DFT results

Calculations on Mg<sub>2</sub>NiNb<sub>2</sub>O<sub>8</sub> in C2/c with Boltzmann equation in r2SCAN+U yield a relative contribution of phonon coherences to the lattice thermal conductivity at 300 K (BTE, r2SCAN+U) of 10.00 % and a mean phonon Γ/ω at 300 K (r2SCAN+U BTE) of 1.70 %. With Boltzmann equation in r2SCAN+U, we obtain for CaCu<sub>2</sub>O<sub>3</sub> in Cmmm a relative contribution of phonon coherences to the lattice thermal conductivity at 300 K (BTE, r2SCAN+U) of 7.51 % and a mean phonon Γ/ω (r2SCAN+U, 300 K) of 4.0 %. With Boltzmann equation in r2SCAN+U, we obtain for VSiO<sub>3</sub> in C2/c a relative contribution of phonon coherences to the lattice thermal conductivity at 300 K (BTE, r2SCAN+U) of 1.84 % and a mean phonon Γ/ω (r2SCAN+U, 300 K) of 0.7 %. With Boltzmann equation in r2SCAN+U, we obtain for RbCrV2O7 in P2/c a relative contribution of phonon coherences to the lattice thermal conductivity at 300 K (BTE, r2SCAN+U) of 8.38 % and a mean phonon Γ/ω at 300 K (r2SCAN+U BTE) of 1.59 %. Calculations on RaCu<sub>2</sub>O<sub>3</sub> in Cmmm with Boltzmann equation in r2SCAN+U yield a relative contribution of phonon coherences to the lattice thermal conductivity at 300 K (BTE, r2SCAN+U) of 3.61 % and a mean phonon Γ/ω at 300 K (r2SCAN+U BTE) of 2.73 %. Calculations on chromous orthosilicate in Fddd with Boltzmann equation in r2SCAN+U yield a relative contribution of phonon coherences to the lattice thermal conductivity at 300 K (BTE, r2SCAN+U) of 3.44 % and a mean phonon Γ/ω at 300 K (r2SCAN+U BTE) of 1.37 %. With Boltzmann equation in r2SCAN+U, we obtain for FeV<sub>3</sub>(PO<sub>4</sub>)<sub>6</sub> in R3 a relative contribution of phonon coherences to the lattice thermal conductivity at 300 K (BTE, r2SCAN+U) of 45.12 % and a mean phonon Γ/ω at 300 K (r2SCAN+U BTE) of 3.46 %. With Boltzmann equation in r2SCAN+U, we obtain for Ba<sub>2</sub>GdCu<sub>3</sub>O<sub>6</sub> in P4/mmm a relative contribution of phonon coherences to the lattice thermal conductivity at 300 K (BTE, r2SCAN+U) of 7.00 % and a mean phonon Γ/ω at 300 K (r2SCAN+U BTE) of 3.20 %. Calculations on Fe<sub>2</sub>GeO<sub>5</sub> in P-1 with Boltzmann equation in r2SCAN+U yield a relative contribution of phonon coherences to the lattice thermal conductivity at 300 K (BTE, r2SCAN+U) of 7.71 % and a mean phonon Γ/ω (r2SCAN+U, 300 K) of 1.9 %. Calculations on TiV2O4 in Fd-3m with Boltzmann equation in r2SCAN+U yield a relative contribution of phonon coherences to the lattice thermal conductivity at 300 K (BTE, r2SCAN+U) of 1.92 % and a mean phonon Γ/ω at 300 K (r2SCAN+U BTE) of 0.68 %. Calculations on Cu<sub>6</sub>CoO<sub>8</sub>Cl in Fm-3m with Boltzmann equation in r2SCAN+U yield a relative contribution of phonon coherences to the lattice thermal conductivity at 300 K (BTE, r2SCAN+U) of 4.61 % and a mean phonon Γ/ω (r2SCAN+U, 300 K) of 2.6 %. With Boltzmann equation in r2SCAN+U, we obtain for CuMg<sub>2</sub>V<sub>2</sub>O<sub>8</sub> in P2<sub>1</sub>/c a relative contribution of phonon coherences to the lattice thermal conductivity at 300 K (BTE, r2SCAN+U) of 8.11 % and a mean phonon Γ/ω at 300 K (r2SCAN+U BTE) of 1.65 %. Calculations on Ca<sub>2</sub>TaMoO<sub>6</sub> in P2<sub>1</sub>/m with Boltzmann equation in r2SCAN+U yield a relative contribution of phonon coherences to the lattice thermal conductivity at 300 K (BTE, r2SCAN+U) of 9.36 % and a mean phonon Γ/ω at 300 K (r2SCAN+U BTE) of 1.84 %. With Boltzmann equation in r2SCAN+U, we obtain for chromium orthoniobate in C2/m a relative contribution of phonon coherences to the lattice thermal conductivity at 300 K (BTE, r2SCAN+U) of 1.95 % and a mean phonon Γ/ω at 300 K (r2SCAN+U BTE) of 1.07 %. Calculations on Ba<sub>2</sub>CaCoV<sub>2</sub>F<sub>14</sub> in C2/c with Boltzmann equation in r2SCAN+U yield a relative contribution of phonon coherences to the lattice thermal conductivity at 300 K (BTE, r2SCAN+U) of 40.95 % and a mean phonon Γ/ω (r2SCAN+U, 300 K) of 4.7 %. With Boltzmann equation in r2SCAN+U+rVV10, we obtain for ilmenite-type TiSnO<sub>3</sub> a relative contribution of phonon coherences to the lattice thermal conductivity at 300 K (BTE, r2SCAN+U) of 2.72 %, a mean phonon Γ/ω at 300 K (r2SCAN+U BTE) of 2.76 % and a r2SCAN+U BTE lattice thermal conductivity κ<sub>lat</sub> at 300 K, averaged over x, y and z of 11.84 W/(m·K).